DFT results

Within r2SCAN+rVV10, the phosphorene/HgI$_2$ vdW heterojunction is found to have an adhesion energy of 12.0 meV Å⁻², a d$_{int}$ of 3.56 angstrom and an interface dipole of 0.0154 eV.
the WS$_2$/Bi$_2$Se$_3$ vdW heterojunction was studied in HSE06 with r2SCAN's spin-orbit shift, where its calculated band gap of Bi$_2$Se$_3$ equals 0.915 eV and its calculated band gap of WS$_2$ equals 2.04 eV.